Computed values

crystal, symmetry, system, functional, result
ZrAu2Al, No. 225, -, HSE06, DOS near EF (about ±0.2 eV) 0.287 states/eV per atom; average Fermi velocity 8.177 10⁵ m/s
HfAgGa2, No. 123, -, OFR2, DOS near EF (about ±0.2 eV) 0.312 states/eV per atom; average Fermi velocity 7.282 10⁵ m/s
MoPd, No. 51, -, OFR2, DOS near EF (about ±0.2 eV) 0.794 states/eV per atom; average Fermi velocity 3.701 10⁵ m/s
TiVGe, No. 139, uniaxial [100] strain of -0.5%, OFR2, DOS near EF (about ±0.2 eV) 0.552 states/eV per atom
ZrTe2, R-3m, -, HSE06+D3(BJ), DOS near EF (about ±0.2 eV) 0.203 states/eV per atom; average Fermi velocity 5.894 10⁵ m/s
Ga2Al2N3As, No. 156, -, PBEsol, DOS near EF (about ±0.2 eV) 0.138 states/eV per atom
AuIn2, No. 225, uniaxial [111] strain of -0.8%, r2SCAN+SOC, DOS near EF (about ±0.2 eV) 0.326 states/eV per atom; average Fermi velocity 11.52 10⁵ m/s; E_strain 0.096 meV/atom; stress along the uniaxial loading direction (positive for tension) -0.305 GPa
W2AgRh, Pmm2, on the lattice of W2IrRh, HSE06, DOS near EF (about ±0.2 eV) 0.468 states/eV per atom; average Fermi velocity 5.342 10⁵ m/s